{"formula": "Hg6Te7Zn", "sg": "R3m", "xc": "r2SCAN", "atomic volume [A^3/atom]": 34.6}
{"formula": "GaMn2S4", "sg": "Fd-3m", "xc": "MACE-MPA-0 (machine-learned potential)", "remark": "not the ground state", "softest optical mode frequency at q = 0 (negative if unstable) [cm^-1]": 89.71}
{"formula": "FeAg3F7", "sg": "Cmmm", "xc": "PBEsol", "electronic density of states near the Fermi level (within about 0.4 eV) [states/eV per atom]": 0.542, "DOS spin polarization near E_F [%]": 35.93, "maximum local spin moment [Bohr magnetons]": 3.981}
{"formula": "Ni4Pt4Ta", "sg": "I4/mmm", "xc": "HSE06", "net magnetic moment μ [μB/atom]": 0.51}
{"formula": "C18H14O2Se2", "sg": "P-1", "case": "at 4 GPa", "xc": "HSE06+D3(BJ)", "computed band gap E_g [eV]": 0.84}
{"formula": "Fe5Pd4Pt", "sg": "Cmmm", "xc": "MACE-MPA-0 (machine-learned potential)", "bulk modulus [GPa]": 175}
{"formula": "GePd4", "sg": "P4/nbm", "case": "on the lattice of Au4Ge", "xc": "HSEsol", "remark": "doubtful", "electronic density of states near the Fermi level (within about 0.2 eV) [states/eV per atom]": 0.299}
{"formula": "Al6NiRhW4", "sg": "P-3m1", "xc": "PET-OMat-S (machine-learned potential)", "remark": "without LO-TO splitting", "highest Γ-point phonon frequency [cm^-1]": 561}
{"formula": "ordered NbTe0.25S1.75", "sg": "P3m1", "case": "+1.12% shear strain between [11-20] and [0001]", "xc": "r2SCAN+D3(BJ)", "computed band gap E_g [eV]": 0.00}
{"formula": "Y4SnPTe2", "sg": "Imma", "case": "C2/m order with 46% unlike pairs", "xc": "PBEsol", "electronic density of states near the Fermi level (within about 0.4 eV) [states/eV per atom]": 0.324, "relative energy vs. the P2/m ordering with 46% heteroatomic pairs [meV per atom]": 0.428}
{"formula": "cubic O3SrTi", "case": "-1.2% biaxial strain in the (111) plane", "xc": "mBEEF", "E_strain [meV per atom]": 4.661, "average in-plane stress (tensile positive) [GPa]": -4.780}
{"formula": "Cu2PbSb2Sr", "sg": "P-3m1", "xc": "MS-PBEl", "formation energy [eV atom⁻¹]": -0.32}